Calculated properties

- clean (110)-oriented RuAl surface, surface Al atom (bonded to 6 Ru and 3 Al, and to Cl of the adsorbate; level with the adsorbate-free surface's top heavy atom; one of 2 alike) beside reacted Cl2 (split into 2 × Cl (on Al and Ru)), coverage 1.00 per nm²: r2SCAN+rVV10 (remark: other products may be lower) shortest bond length Al-Ru 2.53 Å, longest bond length Al-Ru 2.72 Å, shortest bond length Al-Al 2.89 Å, longest bond length Al-Al 3.00 Å, bond length Al-Cl (to the adsorbate) 2.38 Å